Computed values

According to WC, Ga2CS (R3m) has a calculated band gap of 0.84 eV.